Task: estimate the DFT (r2SCAN) result for HfAl4C4 (space group P-3m1, no. 164) (at 600 kelvin).
Answer: third- to second-order force ratio F3/F2 in percent at classical thermal displacements 18, percent 4-phonon contribution to τ⁻¹ of heat-carrying phonons 8 and percentage of κ_lat carried by phonon coherences 7

Q: What does r2SCAN+rVV10 give for CsDyZnSe3 (space group Cmcm) (at 600 K)?
A: The third- to second-order force ratio F3/F2 in percent at classical thermal displacements is 29, the percent 4-phonon contribution to τ⁻¹ of heat-carrying phonons is 21 and the percentage of κ_lat carried by phonon coherences is 14.

Q: What does r2SCAN+rVV10 give for BaSrTe2 (space group R-3m, no. 166) (at 600 kelvin)?
A: The third- to second-order force ratio F3/F2 in percent at classical thermal displacements is 29, the percent 4-phonon contribution to τ⁻¹ of heat-carrying phonons is 24 and the percentage of κ_lat carried by phonon coherences is 4.

Task: estimate the DFT (r2SCAN) result for K2Ni3S4 (space group Fddd, no. 70) (at 300 kelvin).
Answer: third- to second-order force ratio F3/F2 in percent at classical thermal displacements 21, percent 4-phonon contribution to τ⁻¹ of heat-carrying phonons 18 and percentage of κ_lat carried by phonon coherences 7

Task: estimate the DFT (r2SCAN) result for La2MgPdO6 (space group P21/c) (at 300 K).
Answer: third- to second-order force ratio F3/F2 in percent at classical thermal displacements 15, percent 4-phonon contribution to τ⁻¹ of heat-carrying phonons 5 and percentage of κ_lat carried by phonon coherences 8

Q: What does r2SCAN+U give for Ca2MnGeO6 (space group P21/c, no. 14) (at 300 kelvin)?
A: The third- to second-order force ratio F3/F2 in percent at classical thermal displacements is 15, the percent 4-phonon contribution to τ⁻¹ of heat-carrying phonons is 7 and the percentage of κ_lat carried by phonon coherences is 10.

Task: estimate the DFT (r2SCAN) result for Ni3Sn-type Ti3In (at 300 kelvin).
Answer: third- to second-order force ratio F3/F2 in percent at classical thermal displacements 13, percent 4-phonon contribution to τ⁻¹ of heat-carrying phonons 4 and percentage of κ_lat carried by phonon coherences 2

Q: What does DFT (r2SCAN) give for CaCuO2 (space group P4/mmm, no. 123) (at 300 kelvin)?
A: The third- to second-order force ratio F3/F2 in percent at classical thermal displacements is 19, the percent 4-phonon contribution to τ⁻¹ of heat-carrying phonons is 14 and the percentage of κ_lat carried by phonon coherences is 3.